{"compound": "orthorhombic PtGe(101)/rhombohedral Al₂O₃(01-12)", "method": "r2SCAN+rVV10", "remark": "this method failed a lab check: work of separation", "work of separation (WoS) [J/m2]": 1.08}
{"compound": "F-43m CdSe(100) on I-42m Cu2ZnSiTe4(001)", "method": "r2SCAN+rVV10", "work of separation (WoS) [J/m2]": 0.96, "closest atomic contact across the interface [Å]": 2.39, "interface dipole potential [eV]": 0.48}
{"compound": "cubic LaPb₃(100)/cubic ScN(100)", "method": "r2SCAN+rVV10", "remark": "this method failed a lab check: work of separation", "work of separation (WoS) [J/m2]": 0.92}
{"compound": "R-3m TlBiS2(0001) on R-3m RbHoSe2(0001)", "method": "r2SCAN+rVV10", "work of separation (WoS) [J/m2]": 0.94, "closest atomic contact across the interface [Å]": 3.26, "interface dipole potential [eV]": 3.35}
{"compound": "I4/mcm Co2B(101) on Fddd TiSi2(111)", "method": "r2SCAN+rVV10", "work of separation (WoS) [J/m2]": 4.33, "closest atomic contact across the interface [Å]": 2.07, "Φ(Co₂B) − Φ(TiSi₂) [eV]": 0.09}
{"compound": "P63mc AlN(0001)A on P21/m V2O5(001)", "method": "r2SCAN+rVV10", "work of separation (WoS) [J/m2]": 1.99, "closest atomic contact across the interface [Å]": 1.28, "interface dipole potential [eV]": -1.60}
{"compound": "half-Heusler TaRuSb(100)/cubic SrS(100)", "method": "r2SCAN+rVV10", "work of separation (WoS) [J/m2]": 1.34, "closest atomic contact across the interface [Å]": 2.61, "interface dipole potential [eV]": 2.00}
{"compound": "post-perovskite CaPtO₃(110)/Ruddlesden-Popper Ba₂ZrS₄(001)", "method": "r2SCAN+rVV10", "work of separation (WoS) [J/m2]": 1.27, "closest atomic contact across the interface [Å]": 2.32, "interface dipole potential [eV]": 2.23}
{"compound": "Cd(0001)/β-silicon nitride-structured Si₃N₄(10−10)", "method": "r2SCAN+rVV10", "remark": "this method failed its lab check", "interfacial cleavage energy [J/m2]": 1.39, "interfacial work of adhesion (bounded above by 2γ of the metal) [J/m2]": 0.92, "Young–Dupré contact angle [°]": 0}
{"compound": "orthorhombic Sb₂Se₃(100)/hexagonal ZnS(10-10) [4H polytype]", "method": "r2SCAN+rVV10", "work of separation (WoS) [J/m2]": 0.27, "closest atomic contact across the interface [Å]": 2.54, "interface dipole potential [eV]": -0.85}
{"compound": "CoAl(110) on CaZrO3(001) (orthorhombic perovskite structure)", "method": "r2SCAN+rVV10", "remark": "this method failed a lab check: a work of adhesion's change between two substrates", "interfacial cleavage energy [J/m2]": 1.50, "interfacial work of adhesion (bounded above by 2γ of the metal) [J/m2]": 1.50, "Young–Dupré contact angle [°]": 116}
{"compound": "P4/mmm TiAlN2(001) [rock salt (100)] on F-43m YNiSb(100)", "method": "r2SCAN+rVV10", "remark": "this method failed a lab check: work of separation", "work of separation (WoS) [J/m2]": 2.26}
{"compound": "anti-ThCr2Si2-type Gd₂BiO₂(101)/β-Ta₂N(10-10)", "method": "r2SCAN+rVV10", "work of separation (WoS) [J/m2]": 2.38, "closest atomic contact across the interface [Å]": 2.09, "Φ(Gd₂BiO₂) − Φ(Ta₂N) [eV]": -0.59}
{"compound": "Re(0001)/Ta₂C(01−11)", "method": "r2SCAN+rVV10", "interfacial cleavage energy [J/m2]": 4.66, "interfacial work of adhesion (bounded above by 2γ of the metal) [J/m2]": 4.66, "Young–Dupré contact angle [°]": 63, "interfacial spacing d [Å]": 2.09}
{"compound": "rock-salt PaAs(100)/hexagonal LaBr₃(10-11)", "method": "r2SCAN+rVV10", "remark": "this method failed a lab check: work of separation", "work of separation (WoS) [J/m2]": 0.58}
{"compound": "TiN(001)/Zr-ended Zr₂SnC(0001)", "method": "r2SCAN+rVV10", "interfacial cleavage energy [J/m2]": 3.11, "interfacial work of adhesion (bounded above by 2γ of the metal) [J/m2]": 3.11, "Young–Dupré contact angle [°]": 42, "interfacial spacing d [Å]": 2.38}
{"compound": "hexagonal CdSe(10-10)/tetragonal HgCdTe₂(100) [zincblende (110)]", "method": "r2SCAN+rVV10", "work of separation (WoS) [J/m2]": 0.26, "closest atomic contact across the interface [Å]": 2.80, "interface dipole potential [eV]": 0.47}
{"compound": "CuAu(101)/IrO₂(101)", "method": "r2SCAN+rVV10", "interfacial cleavage energy [J/m2]": 1.80, "interfacial work of adhesion (bounded above by 2γ of the metal) [J/m2]": 1.80, "Young–Dupré contact angle [°]": 74, "interfacial spacing d [Å]": 1.69}
{"compound": "Pm-3m Ni3Ge(100) on Fd-3m ZrW2(100)", "method": "r2SCAN+rVV10", "work of separation (WoS) [J/m2]": 5.75, "closest atomic contact across the interface [Å]": 2.37, "Φ(Ni₃Ge) − Φ(ZrW₂) [eV]": 1.05}
{"compound": "TiSi₂(010) [Cmcm]/ferroelectric orthorhombic ZrO₂(100)", "method": "r2SCAN+rVV10", "remark": "this method failed a lab check: work of separation", "work of separation (WoS) [J/m2]": 2.49}
{"compound": "orthorhombic PdSi(011)/tetragonal Bi₂O₂Se(112)", "method": "r2SCAN+rVV10", "remark": "this method failed a lab check: work of separation", "work of separation (WoS) [J/m2]": 1.81}
{"compound": "Rh(111)/IrO₂(110)", "method": "r2SCAN+rVV10", "interfacial cleavage energy [J/m2]": 2.59, "interfacial work of adhesion (bounded above by 2γ of the metal) [J/m2]": 2.59, "Young–Dupré contact angle [°]": 92, "interfacial spacing d [Å]": 1.63}
{"compound": "R3m NiS(02-21) on Pm-3m LaPb3(110)", "method": "r2SCAN+rVV10", "work of separation (WoS) [J/m2]": 1.87, "closest atomic contact across the interface [Å]": 2.75, "Φ(NiS) − Φ(LaPb₃) [eV]": 2.09}
{"compound": "cubic InSb(100)/scheelite-type HfGeO₄(001)", "method": "r2SCAN+rVV10", "work of separation (WoS) [J/m2]": 0.55, "closest atomic contact across the interface [Å]": 2.32, "interface dipole potential [eV]": -0.01}